According to r2SCAN+rVV10//rev-vdW-DF2, the reaction Ir(hfac)(CO)2* → Ir(CF3C(O)CC(CF3)O)(CO)2* + H* on Ir(100) (hfac: hexafluoroacetylacetonate) (remark: the same calculation in rev-vdW-DF2 missed its lab check; it probably has a faster way to split) has an activation energy from the adsorbed reactant of 0.55 eV and an apparent activation energy relative to the gas-phase reactant of -3.69 eV.
At the DD-PBE0 on HSE06 geometries level, C on O's site next to Cl on O's site in alpha-Al2O3 in R-3c (charge 0, spin 1/2, about C1 symmetry, nucleus: O with 4 Al at 1.86 to 1.96 Å, 2.69 Å from the atom with the most spin) shows a ¹⁷O isotropic hyperfine coupling constant of -32.7 MHz, an anisotropic part b of the ¹⁷O hyperfine interaction (A∥ = a_iso + 2b) of -5.59 MHz, a ¹⁷O NQCC of 2.26 MHz and a site spin magnetisation (Voronoi-cell integration) of 0.039 electrons.
At the LAK + Landauer transport level, intergranular O in bcc W (Σ19 (116)[1-10] symmetric tilt boundary) (interstitial impurity, 3.23 impurity atoms per nm²) (remark: the same calculation in r2SCAN missed its lab check on pure metals' clean boundaries; the functionals differ widely on the added resistance; may not be converged) shows an additional specific resistance due to the solute of -0.12 fΩ m², a RA of 1.45 fΩ m², an average electron reflection coefficient of 52.9 % and an areal Landauer conductance of 0.3641 ×10¹⁵ S/m².
According to r2SCAN with HSE06 band edges, Li_Ga in Al3GaP4 in P-43m, no. 215 (ordered alloy) (remark: a further charge may be stable) has a highest stable charge state of 4 e and a minimum stable charge q_min of -2 e.
At the HSE level, an In vacancy near the Al2O3/As-terminated In0.5Ga0.5As(001) interface (8.4 Å into In0.5Ga0.5As from interface 2, lower As-terminated (001) In0.5Ga0.5As against Al2O3, site bonded to 4 As) (remark: one site in one model; one charge is only metastable; this method missed its lab check) shows an optical (vertical) defect level for charge -2 → -3, referenced to the valence band edge of In0.5Ga0.5As of 0.80 eV, an E(q = -3, geometry of q = -2) − E(q = -3, relaxed geometry) of 0.21 eV, an optical (vertical) defect level for charge -3 → -2, referenced to the valence band edge of In0.5Ga0.5As of 0.44 eV, an E(q = -2, geometry of q = -3) − E(q = -2, relaxed geometry) of 0.16 eV and an offset ΔQ of the potential energy minima in the configuration coordinate diagram, -2/-3 of 4.4 amu^½ Å.
At the r2SCAN on r2SCAN+rVV10 geometries level, a Cl atom (bonded to Al, and to Hf of the surface) of intact adsorbed AlMeCl2 on amorphous HfO2 with a surface OH density of 6.7 nm⁻² (adsorbed at an areal density of 0.84/nm²) (remark: one small patch, and a learned potential made the glass; partly dissociated, with a bond stretched by over 18%) shows a ground-state partial charge on Cl from Bader analysis of -0.77 e, a Q_Bader of Cl (final state, incl. core-hole charge) of 0.00 e and a Bader electrons gained by the adsorbate upon core-hole creation (overestimates the charge transfer) of 0.17.
According to GGA-PBEsol, the band of the W-Cl stretch of Cl bonded to W (one mode per cell) at the reacting site after the step WCl5 → WCl4* + Cl* on bare Rh(111) (1.0 nm² cell) (remark: the product may have lower forms) has an avg. bond length (stretching bonds) of 2.277 Å.
According to r2SCAN+rVV10, the reaction SiCl4 → SiCl3* + Cl* (dissociative adsorption) on clean a-InGaZnO4 slab (computational cell spanning 1.16 nm^2) (remark: one patch of a glass that a learned potential made) has a d(Si–O) of the new bond in the product of 1.60 Å and a d(Cl–Zn) of the new bond in the product of 2.30 Å.
At the r2SCAN+rVV10 level, a C atom (bonded to 3 H and Si; one of 3 alike) of intact adsorbed SiMe3(OMe) on hydroxylated (-111) face of monoclinic-phase ZrO2 bearing 4.5 bridging OH groups per square nanometer (adsorbed at an areal density of 0.75/nm²) (remark: a bond of the surface opens) shows a length of the C–H bond of 1.09 Å, a length of the C–Si bond of 1.87 Å and a height above the topmost non-hydrogen atom of the adsorbate-free surface of 3.7 Å.
At the PBE0-D3(BJ)/SMD//B3LYP-D4 level, the aqueous oxidation of the Si-C bond of SiF3-CH2SiH3 (a cluster model of SiC or SiCO) by H2O2 with F⁻ (3 further explicit waters, etchant at 1 mol/L, its parts already together, multistep oxidation) (remark: this method missed its lab check) shows a Δ‡G at 25 °C (greatest increase from the reactants or any preceding local minimum) of 107.8 kJ mol⁻¹ and a log10 of the pseudo-first-order Eyring rate constant per bond in s⁻¹ at 25 °C and 1 mol/L preassociated etchant of -6.1.
According to transition-state theory with Eckart tunneling on ωB97M-V//ωB97X-D3(BJ), the gas-phase oxidative addition Ru(CH3)Cp(CO) + CH4 → RuH(CH3)2Cp(CO) (remark: this method missed its lab check on rates; one step's saddle wasn't found in DFT; may be far slower at low pressure) has a log10 per-collision reaction probability (HPL, 100 °C) of -7.0, a log10 per-collision reaction probability (HPL, 200 °C) of -6.6, a log10 per-collision reaction probability (HPL, 300 °C) of -6.2 and a log10 per-collision reaction probability (HPL, 400 °C) of -6.0.
At the harmonic transition-state theory on optB88-vdW//rev-vdW-DF2 level, Cl transfer to the surface (SiH3Cl* → SiH3* + Cl*) on the Si-terminated (112) slab of tetragonal MoSi2 with a preadsorbed F layer of 16.9 atoms nm⁻² (periodic surface cell of 1.24 square nanometres) (remark: the same calculation in rev-vdW-DF2 missed its lab check on clean surfaces' barriers; the surface itself rearranges; the layer rearranges into a higher form than its reference, and a lower one may exist; the layer has a lower arrangement that the search missed; may include a further rebuilding of the surface) shows a log10(k_rev/s⁻¹) at 300 °C, per site at unit coverages of -1.4.
According to r²SCAN, C on O's site next to Ta on Hf's site in HfZrO4 in Pc (polar orthorhombic phase, Hf and Zr in alternate (001) planes, charge +3, on the O site with 2 Hf at 2.04 to 2.13 Å and 1 Zr at 2.17 Å) (remark: such values missed their lab check, which had only other elements) has a Hf 4f XPS binding energy shift from the pristine host (initial-state approximation, one atom 2.9 Å away from the defect center) of 0.10 eV, a Zr 3d XPS binding energy shift from the pristine host (initial-state approximation, one atom 3.0 Å away from the defect center) of 0.56 eV, a Zr 3d XPS binding energy shift from the pristine host (initial-state approximation, one atom 3.2 Å away from the defect center) of 0.63 eV and a Zr 3d XPS binding energy shift from the pristine host (initial-state approximation, one atom 3.7 Å away from the defect center) of 0.63 eV.
At the r2SCAN+rVV10 level, Hf(NMe2)4 adsorbed on fluorinated rutile GeO2(110), with 5.6 terminal F and 5.6 bridging F per nm² (molecular adsorption, coverage 0.93 nm⁻²) (remark: the gap nearly closes, so it's sensitive to the cell and method; a lower structure may have been missed) shows a q_ads (Bader, net) of 1.29 e, a vacuum level shift upon adsorption of -3.32 eV and an adsorbate magnetic moment, Hirshfeld spin analysis, magnitude of 1.43 μ_B.
According to r2SCAN+rVV10, the reaction 1/2 S2(g) → S(surface) on sulfur-modified NiSi(010) (initially bare, 14.2 adsorbed S/nm², Pnma indexing with b as the smallest lattice constant) (in-plane supercell area: 1.13 nm2) (remark: not checked against measurements; a rebuilt layer, which a real surface needn't reach; the starting surface has a lower form) has a mean energy change of the reaction on going from zero to this coverage of -1.95 eV and a ΔEr averaged over the coverage interval starting at 10.6 nm⁻² and ending at this coverage of -1.68 eV.
According to r2SCAN+rVV10 + harmonic transition-state theory on rescaled rev-vdW-DF2 geometries and vibrations, N in-diffusion at the Si-terminated (021) surface of C49-TiSi2 (axes a < c < b, the most weakly bound atom of an adsorbed layer of 4.9 N atoms/nm² (4 per cell), with the others left on the surface, from its most stable site up to 2.37 Å deep to that 2.37 to 4.73 Å deep) (remark: not checked against measurements; the real surface would probably be partly covered by its own adatoms) has a lg(k/s⁻¹) at 200 °C of -17.5, a lg(k/s⁻¹) at 300 °C of -12.2 and a lg(k/s⁻¹) at 400 °C of -8.5.
According to one-shot HSE06 on r2SCAN+rVV10 orbitals and geometries, a (001) slab in vacuum with 6 cation layers cleaved from bulk α-PbO2-type SnO2 (space group Pbcn) (3 HF adsorbed per side per 54 Å², (2×1) surface unit cell, indices of the 4.7 × 5.7 × 5.2 Å bulk cell) (remark: this method missed its lab check; sensitive to the arrangement of H; the k-mesh can miss a band edge) has an ionisation potential from the bulk valence band maximum averaged over the two faces of 9.80 eV.
According to r²SCAN, trivalent Si center back-bonded to two Si atoms and one O atom near the Si(001)/HfSiO4 interface (0.6 Å into the Si from interface 2, the lower (001) face of Si against HfSiO4, total charge -1, reaction: Si-H + H in a bond of the channel → bare Si + H2) (remark: one path at one site in one model; the bonds that change differ from those named; the same calculation in HSE06 missed its lab check) has an energy of the initial state relative to the neutral dangling bond alone, H2 in the gas and an electron at the conduction edge of Si of -0.54 eV, an energy of the transition state relative to the neutral dangling bond alone, H2 in the gas and an electron at the conduction edge of Si of 0.65 eV and an energy of the final state relative to the neutral dangling bond alone, H2 in the gas and an electron at the conduction edge of Si of 0.24 eV.
At the B3LYP-D4/C-PCM level, the aqueous cleavage of the Si-N bond of Si(OSiH3)(NH2)2-NHSiH3 (a cluster model of silicon oxynitride) by H2F3⁻ (3 further explicit waters, etchant at 1 mol/L, associative path) (remark: this method missed its lab check; probably overstates the barrier, as another protonated group would leave first; ωB97M-V's Si-N barriers are far below those from measured etch rates) shows a rise in G at 25 °C evaluated between the same two points as the ωB97M-V barrier of 52.1 kJ mol⁻¹.
At the harmonic transition-state theory on r2SCAN+rVV10//rev-vdW-DF2 level, the reaction SiH3CH3* → CH3* + SiH3* on Si-terminated PtSi(011) (axes b < a < c) precovered with 17.7 Pt per nm² (periodic surface cell of 1.58 square nanometres) (remark: the same calculation in rev-vdW-DF2 missed its lab check on clean surfaces' barriers; an adsorbed state may be short-lived; it may split as it lands; only an estimate, as no saddle converged) shows a log10(kf/s⁻¹) at 200 °C of 6.0, a log10(kf/s⁻¹) at 300 °C of 6.9 and a log10(kf/s⁻¹) at 400 °C of 7.5.
According to r2SCAN+rVV10, the reaction N2H4 → NHNH2* + H* (dissociative adsorption) on GaN(10-10) surface without adsorbates (0.99 nm² simulation cell) has a d(H-N) of the new bond, product of 1.02 Å and a d(N-Ga) of the new bond, product of 1.97 Å.
According to DD-PBE0 on r2SCAN geometries, an extra Ir atom in amorphous SiBCN with 8% H (charge 0, mean over cells) (remark: not checked against measurements; the glass is a bond-switching model; the guest binds to a flaw of the glass in some cells; charge or spin leaves the guest in some cells; may be too low, as a lower state was found; a lower path may be missing) has an Em for migration 10 Å away from the lowest-energy site of 5.06 eV.
At the rev-vdW-DF2 level, the CH3O adsorbate on Ru(10-15) precovered with acetylacetonate (acac) at an areal density of 1.8 nm⁻² (1.69 nm² cell, acac: acetylacetonate) shows a closest O(ads)–Ru(surf) contact of 2.06 Å, an intra-adsorbate C–H bond length of 1.10 Å and an intra-adsorbate C–O bond length of 1.44 Å.
According to PBE0-D3(BJ) on r2SCAN+rVV10 geometries, the reaction Si-O + HCl → Si-Cl + H-O of one molecule with one Si-O bond in amorphous Si40O70 (SiOₓ, x = 1.75) (one bond chosen as representative, 1.63 Å long, coordination 4 O at the attacked Si and 2 Si at the leaving O, angle at that O 137°) (remark: the glass is a bond-switching model) has a calculated electronic gap of the cell at k = 0 before the gas molecule enters of 6.54 eV, a calculated band gap Eg of the simulation cell (Γ point, pre-reactive complex) of 6.54 eV, a calculated band gap Eg at Γ for the transition structure of 6.53 eV and a calculated zone-center band gap of the reacted supercell of 6.51 eV.
According to HSE06 (relaxed in HSE06) + transition-state theory with r2SCAN prefactors, interstitial H in amorphous In2O3 (in cells of 150 atoms) (model 5 (150 atoms/cell)) (remark: a learned potential made the glass; the activation energy is too high, to judge by measurements on In-Ga-Zn oxides) has an Ea from an Arrhenius fit of the defect diffusivity over 100–400 °C, charge state +1 of 1.18 eV and a log10 of the diffusion pre-exponential factor D0 in cm²/s, charge state +1, 100 to 400 °C of -0.7.
At the r2SCAN+rVV10 level, the removal of one surface atom as Pd(g) on F-covered Pd(111) at a coverage of 11.4 F atoms/nm², starting from the clean surface (in-plane supercell area: 0.79 nm2) (remark: not checked against measurements; a rebuilt layer, which a real surface needn't reach; an upper bound; its electronic state is in doubt; r2SCAN+rVV10's magnetism here may be an artefact) shows an E_rem, lowest value among the sites found, any ligands sourced from the surface of 4.80 eV.
At the r²SCAN level, a Si dangling bond (backed by three C) near the interface of SiO2 on the polar faces of 4H-SiC (model 3) (0.6 Å into the 4H-SiC from interface 1, the Si face, (0001), of 4H-SiC against SiO2, total charge 0, reaction: Si• + H2O → Si-OH + H) (remark: one path at one site in one model; the released atom ends up bonded, not free; the top is that of the reactants' approach, before the bond breaks; only H's modes are counted, with one too many at the saddle; not checked against measurements) shows a zero-point energy contribution to the forward reaction barrier for hydrogen (¹H) of 0.002 eV, a zero-point energy correction to the forward activation energy, with deuterium of 0.001 eV, a ΔE_ZPE,rev (H) of 0.092 eV, a zero-point energy correction to the reverse barrier for deuterium of 0.065 eV, a zero-point energy contribution to ΔE of reaction, with hydrogen of -0.090 eV and a reaction ZPE change, products minus reactants, with D of -0.064 eV.
According to r2SCAN+rVV10//rev-vdW-DF2, Al(CH3CH(CH2)CH3)_ads → Al_ads + CH3CH(CH2)CH3_ads on NiAl(100) (Al termination) (remark: the same calculation in rev-vdW-DF2 missed its lab check; the barrier may be too low, as DFT didn't follow the whole path) has an activation energy from the adsorbed reactant of 0.70 eV.
According to LAK on r2SCAN geometries, a Zn atom (bonded to 4 O; 3.37 Å from the defect) at an O vacancy holding one H (charge -1; as H on metal; the missing O was bonded to 4 Zn; nearest metals Zn at 1.6 Å, Zn at 1.8 Å, Zn at 1.8 Å, Zn at 2.5 Å and Zn at 3.4 Å) in amorphous gallium-zinc oxide (1:5 Ga:Zn) (remark: such values missed their lab check; a learned potential made the glass; metals trap two of the electrons, and in HSE06 such forms are almost never as stable as charge +1) has a ⁶⁷Zn quadrupolar coupling constant C_Q of 29.5 MHz.
At the r2SCAN+rVV10 level, the etch step (*O)3Si(OH) + HF(g) + H2O(g) → (*O)2SiF(OH) + *OH + H2O(g) (HF breaking the Si-O back bond, with H2O as the proton's relay) on amorphous SiO2 with 2.1 OSiMe3 and 2.1 OH per nm² (at the Si that starts bonded to O at 1.60, O at 1.61, O at 1.62 and O at 1.65 Å, whose 1.61 Å bond breaks, 1.45 nm² cell) (remark: one patch of a glass that a learned potential made; one site of one small amorphous model) shows a ZPE correction to the activation energy from the adsorbed state of -0.02 eV, a zero-point energy correction to the TS energy with respect to the isolated reactants of 0.18 eV, a ZPE correction to the coadsorption energy of both molecules before reaction of 0.20 eV and a ZPVE term in ΔEr (sep. reactants → sep. products) of 0.12 eV.
At the RPBE on r2SCAN+rVV10 geometries level, a zero-bias MIM junction of FE ZrO2(001) (Pca2_1) with W(110) on both sides (8 cation layers thick, bcc W strained to match the film, single domain with abrupt interfaces, polarization relative to cubic fluorite) (remark: the same calculation in r2SCAN+rVV10 missed its lab check; includes any change in the interface's bonding) shows an n-type Schottky barrier for P away from the electrode relative to P toward it of -0.34 eV.
At the r²SCAN level, one additional O atom incorporated in an amorphous Mo36Si18N46 matrix (in one cell, at the most stable site, with nearby atoms Si 1.67, Mo 2.14, Mo 2.16, Mo 2.46 Å away) (remark: a most stable site has a host atom moved to another place, and a lower one may have been missed; a learned potential made the glass) shows an O vibrational frequency (frozen host, lowest of three modes) of 355 cm^-1, a median of the three oxygen vibration frequencies in the frozen-host approximation of 411 cm^-1 and a highest of the three O vibrational frequencies with host atoms fixed of 730 cm^-1.